First-principles data

- RuNiCu2 (space group R3m), (11-20) surface, 3.9 Å film: r2SCAN (remark: doubtful: the cells may be in different spin or electronic states, so their differences needn't come from the stated change) net magnetic moment 0.59 μB/atom
- triclinic Mn₂FePtNi₄ (space group No. 2): PBEsol mean distance from Mn to its 12 nearest neighbours 2.532 Å